* monoclinic ZnGaInO4 (P2/m, No. 10), Ga interstitial, Ga and Zn ordered in rows, charge +1, on the In site with 6 O at 2.15 to 2.21 Å, atom: In with 4 O at 2.10 to 2.17 Å, 3 Ga at 2.39 to 2.96 Å and 1 Zn at 2.94 Å, part of the defect: HSE06 ΔSCF on r2SCAN geometries (remark: such values missed their lab check, which had only other elements; metastable, as the same atoms form a lower defect) In 3d BE shift referenced to the mean over In sites in the pristine host -0.27 eV